Calculated properties

* trigonal LaPdSbO6 (No. 149), Fe_Sb: r2SCAN with HSE06 band edges unpaired electron number in the q = +1 state 4, unpaired electron number in the q = 0 state 3, unpaired electron number in the q = -2 state 5
* monoclinic Li3SbO4 (No. 13), Mg_Li, on the 2e position, fractional coordinates 0, 0.07, 0.25: r2SCAN with HSE06 band edges unpaired electron number in the q = +1 state 0.00, unpaired electron number in the q = 0 state 1, unpaired electron number in the q = -1 state 0.00
* monoclinic CaB5O8(OH)·H2O (No. 14), Li_Ca: r2SCAN+rVV10 with HSE06 band edges (remark: further charges may be stable) unpaired electron number in the q = 0 state 1, unpaired electron number in the q = -1 state 0.00
* monoclinic LiSeF5 (No. 9), V_Li: r2SCAN with HSE06 band edges (remark: further charges may be stable) unpaired electron number in the q = 0 state 1, unpaired electron number in the q = -1 state 0.00
* tetragonal Ca2ThSi8O20 (No. 97), Li_Ca: r2SCAN with HSE06 band edges (remark: further charges may be stable) unpaired electron number in the q = 0 state 1, unpaired electron number in the q = -1 state 0.00
* cubic MgS (magnesium sulfide) (No. 216), P_S: r2SCAN with HSE06 band edges unpaired electron number in the q = +3 state 0.00, unpaired electron number in the q = +1 state 0.00, unpaired electron number in the q = 0 state 1, unpaired electron number in the q = -1 state 0.00
* IrPS (P213), P vacancy: r2SCAN with HSE06 band edges unpaired electron number in the q = +1 state 0.00, unpaired electron number in the q = 0 state 1, unpaired electron number in the q = -1 state 0.00, unpaired electron number in the q = -2 state 1
* Pb2ZrTiO6 (R3m), interstitial Ta: r2SCAN with HSE06 band edges unpaired electron number in the q = +5 state 0.00, unpaired electron number in the q = +4 state 1, unpaired electron number in the q = +3 state 0.00
* monoclinic Sn2TeSe6 (No. 12), Sb_Te: r2SCAN+rVV10 with HSE06 band edges unpaired electron number in the q = +1 state 0.00, unpaired electron number in the q = 0 state 1, unpaired electron number in the q = -1 state 0.00
* Sr3Al3Ge2SbO14 (P321), Al vacancy: r2SCAN with HSE06 band edges unpaired electron number in the q = +3 state 0.00, unpaired electron number in the q = +2 state 1, unpaired electron number in the q = +1 state 0.00, unpaired electron number in the q = -2 state 1, unpaired electron number in the q = -3 state 0.00
* Sr2NbN3 (C2/c), La on Sr's site, site 8f at 0.23 0.12 0.42: r2SCAN with HSE06 band edges unpaired electron number in the q = +1 state 0.00, unpaired electron number in the q = 0 state 1, unpaired electron number in the q = -1 state 0.00
* MgHg2S3 (Imm2), Cr on Mg's site: r2SCAN+rVV10 with HSE06 band edges unpaired electron number in the q = +2 state 2, unpaired electron number in the q = +1 state 3, unpaired electron number in the q = 0 state 4